Simulation summary

| Compound | System | Method | Remark | C_Q(¹⁷O) [MHz] | ηQ |
|---|---|---|---|---|---|
| InGaZnO4 in a low-density amorphous state at 5.53 g/cm³ | O atom (bonded to 2 In and 1 Ga; 3.81 Å from the defect) at interstitial H (charge +1; as a hydroxyl; nearest metals Ga at 2.3 Å, In at 2.8 Å, In at 2.9 Å, In at 3.2 Å and In at 3.3 Å) | r2SCAN | such values missed their lab check; a learned potential made the glass | 6.03 | 0.41 |
| amorphous phase of In-Ga-Zn-O with 3:1:2 cation stoichiometry | O atom (bonded to 3 In and 1 Zn; 2.47 Å from the defect) at interstitial H (charge -1; as a hydroxyl; nearest metals Zn at 2.2 Å, In at 2.5 Å, In at 2.7 Å, Ga at 3.3 Å and Ga at 3.3 Å) | r2SCAN | such values missed their lab check; a learned potential made the glass; the structure isn't a minimum in HSE06; it may ionize in a larger cell; metals trap two of the electrons, and in HSE06 such forms are almost never as stable as charge +1; includes a lasting rearrangement of the glass | 2.00 | 0.72 |